Formula	Symmetry	Case	Method	Change in cell volume [%]
Li₂BiNbO₆	R-3	at 4 GPa	GGA-PBE	-3.087
In₆GeS	P-6m2	at 0.5 GPa	GGA-PBE	-1.821
SnSi₃	P3m1	at 3 GPa	r2SCAN meta-GGA	-3.651
face-centered tetragonal In	-	at 8 GPa	GGA-PBE	-14.25